Computed values

rev-vdW-DF2 run on ordered WTaSe₀.₅Te₃.₅ (Pm, monoclinic) finished: volume = 26 Å³ per atom
MACE-MPA-0+D3(BJ) (machine-learned potential) run on LiCaHSnO₄ (P2₁, monoclinic) finished: shear modulus (Hill average) = 38.38 GPa, Young's modulus (Hill average) = 97.97 GPa
revPBE run on WVN₂ (P3m1, trigonal), applied [11̄00]–[112̄0] shear of +1.8% finished: density of states within about 0.2 eV of the Fermi level = 0.864 states/eV per atom, energy relative to the unstrained cell = 0.886 meV/atom, shear stress = 1.333 GPa
SevenNet-l3i5 (machine-learned potential) run on In₂NAs (R3m, rhombohedral), biaxially strained by +0.5% in the (112̄0) plane finished: energy relative to the unstrained cell = 0.340 meV/atom, mean in-plane stress, positive in tension = 0.505 GPa